First-principles data

## GeVO2 (R-3m)
r2SCAN results
bulk elastic modulus: 129 GPa

## beta1-AlCu3
r2SCAN results
bulk elastic modulus: 152 GPa

## ErNi4P2 (P4_2/mnm)
r2SCAN results
bulk elastic modulus: 187 GPa

## Cl6HfMg (P-31c)
r2SCAN+rVV10 results
bulk elastic modulus: 17 GPa